DFT results

* PdCrO$_{2}$ in #12, +3% (001) biaxial strain: DFT-PBE longest distance from Pd to its first shell of neighbours 2.022 Å, strain normal to the (001) plane -1.653 %
* BaZrAl$_{4}$Ge$_{4}$ in #10, -1% (001) biaxial strain: PET-OMAD-S (machine-learned potential) energy relative to the unstrained cell 1.299 meV/atom, mean in-plane stress, positive in tension -1.008 GPa
* MnVP$_{2}$ in #164: DFT-PBE formation energy -0.68 eV per atom
* Ga2CS in P3m1: DFT (LDA) lowest optical phonon at the zone centre (negative if imaginary) 99.99 cm⁻¹
* MgSO in #160, +1.6% (0001) biaxial strain: r2SCAN+rVV10 energy relative to the unstrained cell 2.915 meV/atom, mean in-plane stress, positive in tension 2.306 GPa
* Sr3VMnO8 in R3m, +3% biaxial strain in the (0001) plane: LDA+U magnetic moment 0.15 μB per atom
* ThCr$_{2}$B$_{6}$ in #71, -3% axial strain in the [001] direction: SevenNet-l3i5 (machine-learned potential) energy relative to the unstrained cell 9.454 meV/atom, uniaxial stress, positive in tension -10.55 GPa
* Ge2SbGaTe5 in P3m1, +1.5% biaxial strain in the (0001) plane: r2SCAN+rVV10 (remark: doubtful) density of states within about 0.2 eV of the Fermi level 0.196 states/eV per atom
* GdMn$_{4}$In$_{8}$ in #139: PBE+U formation energy 0.03 eV per atom
* Mn$_{2}$PtZn in #99: LAK (remark: not the ground state) magnetic moment 1.82 μB per atom
* CdHg$_{4}$S$_{5}$ in #119: MACE-MPA-0+D3(BJ) (machine-learned potential) formation energy -0.30 eV per atom
* B1 lithium chloride, +2.4% (110) biaxial strain: rSCAN energy relative to the unstrained cell 3.499 meV/atom, mean in-plane stress, positive in tension 1.722 GPa
* Ge$_{2}$ScGaTe$_{5}$ in #156: SevenNet-l3i5 (machine-learned potential) (remark: doubtful: it includes the strain energy of another functional's geometry) formation energy -0.42 eV per atom
* Zr5AuSn3 in P63/mcm: SevenNet-l3i5 (machine-learned potential) (remark: without LO-TO splitting) highest zone-center phonon 200 cm⁻¹
* perovskite RbVF$_{3}$: DFT-PBE bulk modulus 68 GPa
* Ga$_{2}$SeS, isolated sheet, in-plane strain: -0.5%, biaxial: DFT (LDA) (remark: doubtful) hole mass (harmonic mean over directions) 0.272 m_e